Calculated properties

Q: What does PBEsol give for K₄GaI₅ (I4)?
A: The second-order elastic constant C13 is 3.43 GPa, the second-order elastic constant C33 is 27.41 GPa, the second-order elastic constant C44 is 3.31 GPa, the Poisson's ratio from the Hill-averaged bulk and shear moduli is 0.289, the longitudinal sound velocity vl (polycrystalline) is 2.453 km s⁻¹ and the polycrystalline transverse sound velocity is 1.336 km s⁻¹.

Task: estimate the PBEsol result for Ba₄CaTe₅ (R3̄m).
Answer: second-order elastic constant C13 25.66 GPa, second-order elastic constant C33 50.37 GPa, second-order elastic constant C44 27.45 GPa, Poisson's ratio from the Hill-averaged bulk and shear moduli 0.266, longitudinal sound velocity vl (polycrystalline) 3.362 km s⁻¹ and polycrystalline transverse sound velocity 1.897 km s⁻¹